Calculated properties

Within r2SCAN+rVV10, NO on bare low-quartz SiO2(0001) with siloxane bridges (not dissociated, surface concentration 0.70E14 cm-2) is found to have a q_ads (Bader, net) of 0.00 e, a vacuum level shift ΔE_vac due to adsorption of 0.02 eV and an adsorbate magnetic moment, Hirshfeld spin analysis, magnitude of 0.99 μB.